Calculated properties

crystal; space group; theory; excess of the minimum direct energy gap over E_g as predicted by the optimally tuned hybrid [eV]
MgZnO₂; I4₁/amd, #141; an optimally tuned hybrid (PBE-based, with a spin-orbit correction); 1.10
Cs(H₂S)(SeH); Cm, #8; an optimally tuned hybrid (PBE-based, with a spin-orbit correction); 0.04